LiZn2GaSe4 in I-42m by r²SCAN → calculated least direct gap 2.23 eV
Sr3Cs2Br8 in C2/m, No. 12 by HSE06 → calculated least direct gap 5.79 eV, calculated band gap with spin-orbit coupling 5.61 eV
In2SrP2 in P6_3/mmc, No. 194 by GW (G0W0@r2SCAN) → calculated least direct gap 1.12 eV, quasiparticle weight at valence top 0.77, quasiparticle weight at conduction bottom 0.78, calculated band gap with spin-orbit coupling 1.12 eV, calculated least direct gap with spin-orbit coupling 1.12 eV
RhLi2K3F9 in P-3m1, No. 164 by HSE06 → calculated least direct gap 2.22 eV
TiInCoTe3 in P2_1/m, No. 11 by HSE06 → calculated least direct gap 0.39 eV, calculated band gap with spin-orbit coupling 0.26 eV
In2SeS2 in P-3m1 by GW (G0W0@r2SCAN) → calculated least direct gap 1.68 eV, quasiparticle weight at valence top 0.74, quasiparticle weight at conduction bottom 0.79, calculated band gap with spin-orbit coupling 1.23 eV, calculated least direct gap with spin-orbit coupling 1.66 eV
YNa2Cl5 in Cmcm, No. 63 by HSE06 → calculated least direct gap 6.03 eV, calculated band gap with spin-orbit coupling 5.95 eV
Ag2SiSe3 in Cmc2_1, No. 36 by HSE06 → calculated least direct gap 1.80 eV, calculated band gap with spin-orbit coupling 1.47 eV
KMgN2H3 in Pnma, No. 62 by HSE06 → calculated least direct gap 3.11 eV, calculated band gap with spin-orbit coupling 3.11 eV
CuSmSrS3 in Pnma, No. 62 by HSE06 (remark: 4f levels left out) → calculated least direct gap 2.15 eV
YCa3As3 in P2_13, No. 198 by HSE06 → calculated least direct gap 1.72 eV, calculated band gap with spin-orbit coupling 1.56 eV
Np2LiKCl8 in P-1, No. 2 by HSE06 → calculated least direct gap 3.34 eV